DFT results

LDA predicts that Cs2BaSrSb2 (Pmma) (2 + 2 superlattice) has a harmonic mean of the directional hole effective masses of 1.249 m0.

PBEsol gives YBiIn2O6 (P-3m1) (1/1 superlattice) a harmonic mean of the directional hole effective masses of 1.691 m0.

r²SCAN+D3(BJ) gives BaHOCl (P6_3mc) a harmonic mean of the directional hole effective masses of 4.004 m0.

HSE06 gives In2BrCl (P4/mmm) (1/1 superlattice) a harmonic mean of the directional hole effective masses of 0.309 m0, a G_VRH of 5.42 GPa, a Hill Young's modulus EH of 14.71 GPa and a Poisson's ratio (Voigt–Reuss–Hill average) of 0.358.